Computed values

LDA gives Al3As2P in P3m1 an electron effective mass of 0.31 electron masses.
r2SCAN predicts that a 2D slab of Mo₂S₃Se (+1.5% uniaxial strain along a shortest lattice vector, other dimensions held) has an electron effective mass of 0.43 electron masses.
PBE predicts that Pb₂ZrSnO₆ in P4/mmm has an electron effective mass of 0.30 electron masses.
PBE+D3(BJ) gives MgCdZn₂O₄ in P3m1 (+1.5% biaxial strain in the (0001) plane) an electron effective mass of 0.17 electron masses.